## NiAsO<sub>3</sub> in #1
Boltzmann equation in r2SCAN+U results
remark: without scattering by spins
ratio of the best direction's lattice thermal conductivity to the worst's at 300 K by the Boltzmann equation in r2SCAN+U: 2.26
lattice thermal conductivity in its worst direction at 300 K by the Boltzmann equation in r2SCAN+U: 4.03 W/(m K)
mean lattice thermal conductivity at 300 K by the Boltzmann equation in r2SCAN+U: 6.56 W/(m K)
mean lattice thermal conductivity in r2SCAN+U at 300 K in grains of 50 nm: 3.5 W/(m K)

## SrBi<sub>3</sub>Fe<sub>3</sub>TiO<sub>12</sub> in #146
HSE06 results
free path beyond which half of the heat is carried at 300 K by the Boltzmann equation in HSE06: 31.9 nm
share of the heat-carrying phonons' scattering that is by four-phonon collisions at 300 K by the Boltzmann equation in HSE06: 22.6 %

## MgZn2S3 in Cmc21
r2SCAN, harmonic results
lowest optical phonon at Γ (negative if imaginary) by r2SCAN: 75 cm⁻¹
highest phonon at Γ without the LO shift by r2SCAN: 353 cm⁻¹
lowest phonon among the waves that double the cell (negative if imaginary) by r2SCAN: 59 cm⁻¹
most imaginary phonon (negative, or 0 if there is none) by r2SCAN: 0 cm⁻¹
top of the phonon spectrum by r2SCAN: 393 cm⁻¹
mean phonon frequency by r2SCAN: 224 cm⁻¹

## MgSe2O5 in Pbcn
r2SCAN results
electronic permittivity by r2SCAN: 3.47

## ScHf2N3 in Immm
r2SCAN results
width of the clear window above the lowest plasmon: 0.26 eV
width of the hyperbolic range of photon energy: 0.00 eV
chroma C*: 34
lightness L*: 96
redness a*: -11
yellowness b*: 32

## Zr<sub>2</sub>Nb<sub>2</sub>C<sub>3</sub> in #12
r2SCAN results
density: 6.95 g/cm³
energy above competing phases: -7 meV/atom
cohesive energy: 7.56 eV/atom
states at Fermi level: 0.30 per eV per atom

## BaNb<sub>2</sub>O<sub>3</sub>(AsO<sub>4</sub>)<sub>2</sub> in #167, temperature: 300, mass of: As, mass: 31.0
Boltzmann equation in r2SCAN, with As's mass set to 31 results
mean lattice thermal conductivity at 300 K by the Boltzmann equation in r2SCAN, with one element's mass changed: 1.23 W/(m K)
lattice thermal conductivity in its best direction at 300 K by the Boltzmann equation in r2SCAN, with one element's mass changed: 1.31 W/(m K)
lattice thermal conductivity in its worst direction at 300 K by the Boltzmann equation in r2SCAN, with one element's mass changed: 1.07 W/(m K)
ratio of the best direction's lattice thermal conductivity to the worst's at 300 K by the Boltzmann equation in r2SCAN, with one element's mass changed: 1.23
mean lattice thermal conductivity with one isotope of each element at 300 K by the Boltzmann equation in r2SCAN, with one element's mass changed: 1.23 W/(m K)
mean width of the phonons, as a share of their frequency, at 300 K by the Boltzmann equation in r2SCAN, with one element's mass changed: 5.55 %

## Cs<sub>3</sub>P<sub>7</sub> in #76
HSE06 results
calculated least direct gap: 3.14 eV

## BiZrO<sub>4</sub> in #2
r2SCAN results
bulk modulus: 116 GPa

## Ti<sub>5</sub>C<sub>3</sub>As<sub>2</sub> in #166
r2SCAN results
density: 5.60 g/cm³
energy above competing phases: 6 meV/atom
cohesive energy: 6.21 eV/atom
states at Fermi level: 0.60 per eV per atom

## KPrTe<sub>2</sub> in #166
HSE06 results
lattice thermal conductivity along a at 300 K by the Boltzmann equation in HSE06: 2.71 W/(m K)
lattice thermal conductivity along b at 300 K by the Boltzmann equation in HSE06: 2.71 W/(m K)
lattice thermal conductivity along c at 300 K by the Boltzmann equation in HSE06: 1.23 W/(m K)
free path beyond which half of the heat is carried at 300 K by the Boltzmann equation in HSE06: 16.7 nm
mean lattice thermal conductivity with one isotope of each element at 300 K by the Boltzmann equation in HSE06: 2.25 W/(m K)
share of the heat-carrying phonons' scattering that is by four-phonon collisions at 300 K by the Boltzmann equation in HSE06: 14.8 %

## Ho5AsS5 in C2/m
phonons alone in r2SCAN, at 300 K results
mean free path of electrons at 300 K in r2SCAN, with any correction for spin-orbit coupling: 10.0 nm
phonon-limited resistivity at 300 K in r2SCAN, with any correction for spin-orbit coupling: 24.47 μΩ cm

## (1 0 2) ScCoGe surface in #62, NSP calculation
PBEsol results
surface energy: 1.87 J/m²

## 3R-NbSe2 in R3m
vdW-DF3-opt2 results
formation energy: -0.87 eV per atom

## Sr2Au3Bi in Pmmn
r2SCAN results
bulk modulus: 51 GPa

## (0 1 0) HoGa surface in #63
r2SCAN+rVV10 results
surface energy: 1.06 J/m²

## Ag<sub>2</sub>NiF<sub>6</sub> in #136
r2SCAN results
density: 5.39 g/cm³
energy above competing phases: 26 meV/atom
cohesive energy: 3.35 eV/atom

## Ge<sub>3</sub>AsP<sub>2</sub> in #12
r2SCAN+rVV10 results
density: 4.41 g/cm³
energy above competing phases: 1 meV/atom
cohesive energy: 3.75 eV/atom

## (10-11) Sr<sub>3</sub>Pd<sub>2</sub> surface in #148
r2SCAN+rVV10 results
work function: 2.79 eV

## NaNb2O4 in Pbcm
r2SCAN results
remark: the magnetic order is undecided
magnetic moment: 0.07 μB per atom

## CdAlSbS in Pca21, gap: G0W0, wavelength: 589, thickness: 30
G0W0@r2SCAN results
calculated band gap by G0W0 to which the spectrum is moved: 2.09 eV
calculated band gap by G0W0: 2.09 eV

## YHf<sub>5</sub>N<sub>6</sub> in #12
r2SCAN results
magnetic moment: 0.00 μB per atom

## NaHgF<sub>3</sub> in #161
the Bethe-Salpeter equation for an X-ray absorption spectrum (on r2SCAN's bands) results
cross-section at the first peak of the F K edge by the Bethe-Salpeter equation: 1.10 Mb

## ordered Hg<sub>0.2</sub>Cd<sub>0.8</sub>Se in #160
HSE06+D3 results
calculated band gap: 1.02 eV

## AgCuHgGeS<sub>4</sub> in #82
r2SCAN+rVV10 results
density: 5.63 g/cm³
energy above competing phases: -2 meV/atom
cohesive energy: 3.39 eV/atom

## YAlSe3 in Pm
HSE06 results
calculated band gap: 2.49 eV

## Ti<sub>2</sub>NbPd in #225
r2SCAN+rVV10 results
formation energy: -0.25 eV per atom

## LaMo<sub>5</sub>O<sub>8</sub> in #14
PBEsol results
density: 7.80 g/cm³
energy above competing phases: -79 meV/atom
states at Fermi level: 0.33 per eV per atom

## AlAsO<sub>3</sub> in #148
r2SCAN+rVV10 results
density: 4.04 g/cm³
energy above competing phases: 0 meV/atom
cohesive energy: 5.39 eV/atom

## AgZn<sub>2</sub>GaSe<sub>4</sub> in #121
Boltzmann equation in r2SCAN results
share of the lattice thermal conductivity that is tunnelling between modes at 300 K by the Boltzmann equation in r2SCAN: 4.00 %
ratio of the best direction's lattice thermal conductivity to the worst's at 300 K by the Boltzmann equation in r2SCAN: 1.07
lattice thermal conductivity in its worst direction at 300 K by the Boltzmann equation in r2SCAN: 2.80 W/(m K)
mean width of the phonons, as a share of their frequency, at 300 K by the Boltzmann equation in r2SCAN: 2.10 %
mean lattice thermal conductivity in r2SCAN at 300 K: 2.93 W/(m K)

## GaSb<sub>3</sub>O<sub>6</sub> in #9
r2SCANh results
static dielectric constant: 16.1

## MnAl<sub>2</sub>O<sub>4</sub> spinel in #227
r2SCAN results
calculated band gap: 3.20 eV